- amorphous SiO2 with 4.1×10¹⁴ OH/cm², reaction C4H10O3P* + H* → C4H10 + HO3P* at a full inhibitor layer of butylphosphonic acid (bound by BuPO3H2 + OH* → PC4H10O3* + H2O; 3.4 per nm²), 1.45 nm² cell: r2SCAN+rVV10 (remark: this method missed its lab check on layers' densities and losses; one patch of a glass that a learned potential made; the slab has a lower form) kinetic barrier 3.32 eV
- otherwise H-covered Si(111), reaction Si2H6(g) → Si2H5* + H* (dissociative adsorption) at two neighbouring top atoms (bare Si and bare Si), 1.15 nm² cell: rev-vdW-DF2//r2SCAN+rVV10 (remark: r2SCAN+rVV10 missed its lab check on barriers; the saddle may be that of another motion) forward reaction barrier from the adsorbed state 0.07 eV, ETS relative to separated reactants -0.46 eV, Ea,rev 2.18 eV, overall activation energy, largest rise from any state to a later one 0.07 eV